DFT results

C26H34N8NiO6S2 (P-1) / r2SCAN+rVV10 / magnetization: 0.032 T
Ti9ZnIn2 (P4/mmm) / DFT-r2SCAN / magnetization: 0.70 T / P(E<sub>F</sub>): 35 %
AsLaNiRhSb (P4/nmm) / DFT-r2SCAN / magnetization: 0.028 T / P(E<sub>F</sub>): 32 %
V2Co3Pt3 (Pmmm) / DFT-r2SCAN / magnetization: 0.088 T / P(E<sub>F</sub>): -87 %
antiperovskite CCo<sub>3</sub>Sn / DFT-r2SCAN / magnetization: 0.60 T / P(E<sub>F</sub>): -43 %
F<sub>12</sub>K<sub>5</sub>Np<sub>2</sub> (P-1) / r2SCAN+U / magnetization: 0.24 T / P(E<sub>F</sub>): 100 %
LaY6Sc2 (P-62m) / DFT-r2SCAN / magnetization: 0.18 T / P(E<sub>F</sub>): -7 %
Cu<sub>17</sub>Mg<sub>7</sub>O<sub>24</sub> (Pmm2) / DFT-r2SCAN / magnetization: 0.024 T
Fe<sub>5</sub>Ir<sub>2</sub>Rh (I4/mmm) / DFT-r2SCAN / magnetization: 2.05 T / P(E<sub>F</sub>): -32 %
CuO<sub>4</sub>Ru (P2<sub>1</sub>/c) / r2SCAN+U / magnetization: 0.13 T / P(E<sub>F</sub>): 49 %
V4MoMn5 (P4/mmm) / DFT-r2SCAN / magnetization: 0.22 T / P(E<sub>F</sub>): 17 %
Sr2EuRhO6 (P21/c) / DFT-r2SCAN / magnetization: 0.34 T / P(E<sub>F</sub>): 100 %
Ca<sub>2</sub>MgO<sub>6</sub>Pu (P2<sub>1</sub>/c) / DFT-r2SCAN / magnetization: 0.19 T
tetragonal tungsten bronze CeK<sub>2</sub>O<sub>15</sub>Ta<sub>5</sub> / r2SCAN+U / magnetization: 0.038 T
K<sub>3</sub>O<sub>3</sub>Rb<sub>2</sub> (Cm) / r2SCAN+rVV10 / magnetization: 0.051 T / P(E<sub>F</sub>): -100 %
Co<sub>2</sub>Ti<sub>3</sub>V (P4/mmm) / DFT-r2SCAN / magnetization: 0.068 T / P(E<sub>F</sub>): -55 %
HgO<sub>12</sub>Pu<sub>3</sub>Rb<sub>2</sub> (P-1) / r2SCAN+U / magnetization: 0.074 T
Ba<sub>2</sub>MnPuSe<sub>5</sub> (Cmc2<sub>1</sub>) / r2SCAN+rVV10 / magnetization: 0.40 T / P(E<sub>F</sub>): 100 %
Co(HSeO<sub>3</sub>)<sub>2</sub>·2H<sub>2</sub>O (P2<sub>1</sub>/c) / r2SCAN+U+rVV10 / magnetization: 0.20 T
CoHf<sub>3</sub>Mn<sub>2</sub> (Pmmm) / DFT-r2SCAN / magnetization: 0.24 T / P(E<sub>F</sub>): -17 %
FeLa<sub>6</sub> (Pnma) / DFT-r2SCAN / magnetization: 0.089 T / P(E<sub>F</sub>): -3 %
Cr<sub>3</sub>GaNa<sub>3</sub>O<sub>8</sub> (R-3m) / r2SCAN+U / magnetization: 0.58 T / P(E<sub>F</sub>): 100 %
CHfInTi<sub>2</sub> (P4/mmm) / DFT-r2SCAN / magnetization: 0.062 T / P(E<sub>F</sub>): 11 %
CrF<sub>6</sub>H<sub>2</sub>K (C2/c) / r2SCAN+U / magnetization: 0.27 T